| Compound | Case | Method | Remark | Result |
|---|---|---|---|---|
| β-Si3N4(10-10) with 4.5 NH2 and 4.5 NH per nm² | band of the rock of NH2 bonded to Si (6 modes per cell), 1.3 nm² cell | r2SCAN+rVV10 | such values missed their lab check in r2SCAN+rVV10 | harmonic wave number of the lowest-energy mode in the band 928 cm-1; highest harmonic frequency in the band 945 cm-1 |
| (101) facet of SiO2 (α-cristobalite) terminated by NH2 at an areal density of 4.9 nm⁻² | band of the antisymmetric C-H stretch of CH3 bonded to C (5 modes per cell) at the reacting site after the step N-H* + Hf(NEtMe)4 → N-Hf(NEtMe)3* + HNEtMe, simulation cell of 1.6 nm² | r2SCAN+rVV10 | such values missed their lab check in r2SCAN+rVV10; one of several forms of this termination; the product may have lower forms | harmonic wave number of the lowest-energy mode in the band 3078 cm-1; highest harmonic frequency in the band 3103 cm-1; harmonic wavenumber for polarization perpendicular to the surface 3092 cm-1; harmonic IR band position for light polarized parallel to the surface 3084 cm-1 |
| Si(100)-(2×1), with one OH and one H on each dimer, and every OH on the same side of the row | band of the Hf-N stretch of N bonded to two C and Hf (mixed with the rock of CH3 bonded to N; 3 modes per cell) at the reacting site after the step O-H* + Hf(NEtMe)4 → O-Hf(NEtMe)3* + HNEtMe, 1.2 nm² cell | r2SCAN+rVV10 | the product may have lower forms | harmonic wave number of the lowest-energy mode in the band 519 cm-1; highest harmonic frequency in the band 579 cm-1 |